Calculated properties

Task: estimate the r2SCAN+rVV10 result for the trigonal SiO2(10-10)/Pt(111) interface (remark: this method missed its lab check).
Answer: film k-value (static, out-of-plane) 4.60

Q: What does r2SCAN+rVV10 give for the LaGa2(10-12)/hexagonal NbN(10-10) interface?
A: The work per unit area to separate the interface into two free surfaces is 1.83 J/m², the minimum interfacial distance is 2.39 Å and the contact potential across the interface is -3.00 eV.